formula; space group; case; functional; remark; result
LaCo2As2; I4/mmm; -; HSE03; -; calculated bandgap 0.00 eV
HfZrCo₂Au₂Zn₂; P4̄m2; -; GGA-PBEsol; -; volume per atom 15.4 Å3/atom
LiAs3O8; C2/m; -; GGA-PBEsol; without LO-TO splitting; top zone-centre optical mode 977 1/cm
Ti₃ZrO₈; P4̄2m; -; SCAN+rVV10; -; volume per atom 10.1 Å3/atom
ZrTiGe₂Se₂; P4mm; fixed ZrTiSi₂Se₂ cell; HSE12; -; calculated bandgap 0.00 eV
DyCoAl₂; Cmcm; -; MACE-MPA-0 (machine-learned potential); without LO-TO splitting; top zone-centre optical mode 313 1/cm
IrSi2; C2/m; -; r²SCAN; -; "ρ 9.273 g cm⁻³; mean nearest-neighbour distance 2.393 Å; unit-cell edge length a 8.208 Å; unit-cell parameter b 3.498 Å; c-axis lattice parameter 7.164 Å; cell angle beta (conventional cell) 120.1 degrees"
chromium monosilicide (CrSi); P2₁3; biaxially strained by +3% in the (110) plane, cell otherwise fixed; vdW-DF2; doubtful: the average over energy may be far from the value at the Fermi level itself, and can even change the other way; electronic DOS in a window of about ±0.2 eV centered on the Fermi energy 1.147 states/eV per atom
FeNiF6; R-3; -; LDA; -; calculated bandgap 0.00 eV
Tl₂SeCl₄Br₂; I4/mmm; ε_biax = +3% in the (001) plane; DSH; -; calculated bandgap 3.57 eV
WMoTe₄; -; ultrathin sheet; WC; -; electronic DOS in a window of about ±0.2 eV centered on the Fermi energy 0.160 states/eV per atom
Pb₃ZrTiRuO₉; Amm2; -; r²SCAN; -; "unit-cell edge length a 4.024 Å; unit-cell parameter b 5.687 Å; c-axis lattice parameter 17.27 Å; ρ 8.454 g cm⁻³; mean nearest-neighbour distance 2.056 Å; minimum distance from Zr to its nearest neighbors 2.025 Å"